Crystal	Space group	Case	Functional	Remark	Result	experiment
Fe4Al3	P1	(01-3) surface	r2SCAN	on the second side of (01−3), next to Al and Fe	barrier to splitting gaseous N2 in r2SCAN 0.59 eV; barrier to splitting adsorbed N2 in r2SCAN 1.10 eV; transition-state energy for splitting N2 in r2SCAN 0.587 eV; energy of N2's fragments side by side in r2SCAN -1.09 eV	-
Ba7SrNb4V4O24	I-42m	-	HSE06	-	magnetic moment 0.00 μB per atom	-
ErMn$_2$O$_5$	#55	-	r2SCAN	-	density 6.96 g/cm³; energy above competing phases -50 meV/atom	density 6.81 g/cm³ (X-ray)
Sr$_4$InO$_5$ (1 3 0)	#79	-	r2SCAN	-	surface energy 0.50 J/m²	-
Gd$_3$ScO$_6$ (1 1 0)	#206	-	r2SCAN	-	surface energy 1.19 J/m²	-
vacancy-ordered double perovskite Cs$_2$SnBr$_6$	-	-	an optimally tuned hybrid (PBE-based)	-	tuned share of exact exchange at short range 41.3 %; spread of the Wannier function that it's tuned on 2.63 Å²	-
Zr$_3$NbC$_4$	#166	Hg at infinite dilution	PBEsol	-	heat of solution of Hg 4.40 eV; heat of solution of Hg at saturation 4.40 eV; change of volume by one atom of Hg 18.6 Å³	-
In2Al4O9	P-3c1	interstitial Co	r2SCAN	with one Al atom pushed out of its site, may include the filling of a band, with the framework broken	binding energy of one added Co atom -5.41 eV	-